Crystal; Symmetry; Theory; Result
tetragonal Ca4BiSbO; I4mm; r2SCAN+rVV10 shifted to the HSE06 gap; "theoretical absorption onset energy minus bandgap 0.30 eV; direct absorption onset at α = 10 μm⁻¹ 2.28 eV; α at 589 nm (direct transitions only) 5.3 per μm; η_max of an ideal 0.5 μm thick solar cell (direct transitions only) 21.4 %"
tetragonal MnAgZn2; P4/mmm; r2SCAN meta-GGA; "CIELAB lightness 81; CIELAB red-green coordinate a* 6; CIELAB b* 2; CIE 1976 a,b chroma 6"
orthorhombic Ca2Au4Zn5; Fmmm; r2SCAN meta-GGA; "R(450 nm) 59 %; R(550 nm) 60 %; R(633 nm) 62 %; R(650 nm) 63 %"
Ca2NiIrSn4; Amm2; r2SCAN meta-GGA; "ε_1 at 633 nm 1.1; imaginary permittivity ε″ at 633 nm 16"
Co2Ti3Sb(PO4)6; P1; r2SCAN+U; electron effective mass 37.00 m₀
NiAl3; Cmcm; r2SCAN meta-GGA; "number of 3d electrons per nickel atom in filled states 8.9; occupied Ni 3d band center relative to the Fermi level -2.75 eV; number of 3p electrons per aluminum atom in filled states 2.2; occupied Al 3p band center relative to the Fermi level -4.21 eV"
tetragonal NiPt6Ag; P4/mmm; r2SCAN meta-GGA; "partial DOS of Ni 3d states at E_F per eV and Ni atom 1.17; partial DOS of Pt 5d states at E_F per eV and Pt atom 0.84; partial DOS of Ag 4d states at E_F per eV and Ag atom 0.089"
orthorhombic ZrRuB4; Pbam; r2SCAN meta-GGA; "ω_p 3.68 eV; square root of the mean-square Fermi velocity 4.55 ×10⁵ m/s; interconnect figure of merit ρλ 17.5 ×10⁻¹⁶ Ω m²; minimum plasma frequency 3.28 eV; largest principal plasma frequency 4.11 eV; ρ × λ (best axis) 15.5 ×10⁻¹⁶ Ω m²"
Fe2CrSe4; P-1; r2SCAN + spin-orbit coupling; "magnetic anisotropy constant K 0.59 MJ/m³; magneto-crystalline anisotropy energy E_MCA 0.17 meV per magnetic atom"
C20H18; C2; r2SCAN+rVV10; splitting of the top two valence bands 0.03 eV
monoclinic Y5CuSe4; C2/m; r2SCAN meta-GGA; "R(450 nm) 19 %; R(550 nm) 36 %; R(633 nm) 46 %; R(650 nm) 47 %"
rhombohedral BaCa2V2O8; R-3m; r2SCAN meta-GGA; "abs(C_Q) for Ca 3.97 MHz; highest nuclear quadrupole resonance frequency of calcium 0.851 MHz; electric field gradient (EFG) V_zz at vanadium nuclei -1.78 ×10²¹ V/m²; asymmetry parameter of the electric field gradient at V 0.00; abs(C_Q) for V 2.23 MHz; highest nuclear quadrupole resonance frequency of vanadium 0.478 MHz"
cubic Rb2TlGaF6; Fm-3m; HSE06 hybrid DFT; theoretical bandgap 5.7 eV
monoclinic Tl5PuSe4; C2/m; r2SCAN+rVV10; E_form -0.8 eV per atom
tetragonal Ba2CaPd4In3; P-4m2; r2SCAN meta-GGA; D(E_F) 0.61 per eV per atom
trigonal BaEuAg2As2; P-3m1; HSE06 hybrid DFT; theoretical bandgap 0.3 eV